First-principles data

* tetragonal In5Ag in P4/mmm, #123: MACE-MPA-0 (machine-learned potential) (remark: without LO-TO splitting) highest Γ-point phonon frequency 106 cm⁻¹
* Be3Cd3Se2Te4 in P3m1: PET-MAD-S 1.6 (machine-learned potential) (remark: without LO-TO splitting) highest Γ-point phonon frequency 513 cm⁻¹